First-principles data

Crystal; Space group; Method; Mixing energy relative to InGaAsBi and InGaAsSb in the R3m structure [meV per atom]
In2Ga2As2BiSb; Pm; r²SCAN+D3(BJ)-ATM; 1.950
In4Ga4As4BiSb3; R3m, rhombohedral; r²SCAN+D3(BJ)-ATM; 1.909